DFT results

[hybrid DFT (HSE06)] monoclinic hafnium oxide, S substitutional on O neighboring a vacancy on the O sublattice, O sites: CN = 3 to Hf, d_avg = 2.08 Å, and CN = 3 to Hf, d_avg = 2.08 Å, M = 1 μB (q = +1), 0 μB (q = 0), metastable at q = 0 (remark: such energies were too low in their lab check): vertical emission energy if radiative (electron capture at charge +1) = 0.39 eV, vertical photoionization energy (electron release from charge 0) = 2.18 eV
[DD-r2SCAN] monoclinic gallium oxide, vanadium substitutional on Ga, Ga site, CN = 6 (O), d_avg = 2.00 Å, M = 0 μB (q = +2), 1 μB (q = +1), metastable at q = +2 (remark: the host also self-traps holes; such values missed their lab check): vertical emission energy if radiative (hole capture at charge +1) = 0.20 eV, vertical photoionization energy (hole release from charge +2) = 2.73 eV
[DFT (r2SCAN)] MgO in Fm-3m, Os on Mg's site, net spin 3 μB at charge +3 and 2 μB at charge +2 (remark: such energies were too low in their lab check): vertical emission energy if radiative (electron capture at charge +3) = 3.80 eV, vertical photoionization energy (hole release from charge +3) = 1.89 eV
[DD-r2SCAN] ordered Hf0.5Zr0.5O2 in No. 7, Mg substitutional on Hf neighboring a vacancy on the O sublattice, O site, 2 Hf + 2 Zr neighbours at a mean 2.19 Å, net moment 1 μB at charge -1 and 0 μB at charge -2, metastable form at charge -1 (remark: such values missed their lab check): vertical emission energy if radiative (electron capture at charge -1) = 0.66 eV, vertical photoionization energy (electron release from charge -2) = 2.52 eV
[HISS] wurtzite aluminum nitride, Al self-interstitial, overall spin moment 1 μB when the defect charge is +2, 0 μB when it is +1 (remark: one charge is never the lowest (negative U); such values missed their lab check): vertical emission energy if radiative (electron capture at charge +2) = 1.20 eV, vertical photoionization energy (electron release from charge +1) = 3.97 eV, vertical emission energy if radiative (hole capture at charge +1) = 2.64 eV, vertical photoionization energy (hole release from charge +2) = 5.42 eV
[hybrid DFT (HSE06)] zinc blende gallium arsenide in No. 216, Be substitutional on Ga neighboring a vacancy on the Ga sublattice, overall spin moment 2 μB when the defect charge is -2, 1 μB when it is -3 (remark: the pair isn't bound at some charges; such energies were too low in their lab check): vertical emission energy if radiative (electron capture at charge -2) = 0.46 eV, vertical photoionization energy (electron release from charge -3) = 0.81 eV, vertical emission energy if radiative (hole capture at charge -3) = 0.54 eV, vertical photoionization energy (hole release from charge -2) = 0.89 eV
[DFT (r2SCAN)] α-alumina in No. 167, Au substitutional on Al, overall spin moment 1 μB when the defect charge is -1, 0 μB when it is -2 (remark: such energies were too low in their lab check): vertical emission energy if radiative (electron capture at charge -1) = 2.04 eV, vertical photoionization energy (electron release from charge -2) = 5.09 eV, vertical emission energy if radiative (hole capture at charge -2) = 2.06 eV, vertical photoionization energy (hole release from charge -1) = 5.11 eV